| Compound | System | Method | Remark | Minimum Ti-Si distance from the solute [Å] | Minimum Ti-C distance from the solute [Å] | Minimum Ti-W distance from the solute [Å] | Atoms-in-molecules (AIM) charge of the Ti solute atom [e] | on-site moment of the Ti solute by Hirshfeld population analysis [μB] | Voronoi volume of the Ti solute [Å^3] |
|---|---|---|---|---|---|---|---|---|---|
| Ti-for-W substitution at the coincidence interface of Si-terminated 3C-SiC(111) on tetragonal WSi2(110) | most favorable segregation site, 1 solute per 0.71 nm², supercell with 4:9 surface cells, rotation angle 0.2°, in-plane strains in SiC of -1.7% and -2.5% | r2SCAN | an idealized interface, with no sites tried inside the SiC | 2.61 | 2.76 | 3.29 | 1.25 | 0.00 | 14.7 |